Compound; Space group; Method; Calculated smallest direct band-gap energy E_g,dir [eV]; expt.
monoclinic WO3; P21/c, No. 14; optB86b-vdW; 1.81; smallest direct gap 3.5 eV (direct optical gap, photoelectrochemical)
manganese tungsten oxide (MnWO4); P2/c, No. 13; r²SCANh; 3.06; -